According to HSE06 ΔSCF, an O atom (bonded to 2 Si at 1.64 to 1.66 Å with an angle of 137°; 2.9 Å from the defect's centre; 1.2 Å into the amorphous SiO2 from the interface) at a regular Si-Si bond with added NH (charge 0; 1.4 Å into the Si from the interface) in a stack of structural model 2 of SiO2 on (001)-oriented Si (remark: atoms' shifts narrowly missed their lab check; one small model of the interface) has a core-level O 1s binding-energy shift (relative to the mean line inside the amorphous SiO2 without the defect) of -0.35 eV.

According to r2SCAN, F on O's site next to interstitial F in monoclinic HfO2 (P21/c) (charge 0, on the O site with 3 Hf at 2.04 to 2.14 Å) has a Bader charge of Hf (one atom 1.9 Å from the defect's centre) of 2.69 e, a Bader charge of Hf (one atom 2.1 Å from the defect's centre) of 2.68 e, a Bader charge of O (one atom 2.5 Å from the defect's centre) of -1.35 e, a Bader charge of Hf (one atom 2.6 Å from the defect's centre) of 2.65 e, a Bader charge of O (one atom 2.7 Å from the defect's centre) of -1.28 e and a Bader charge of O (mean over 2 atoms 2.8 Å from the defect's centre) of -1.29 e.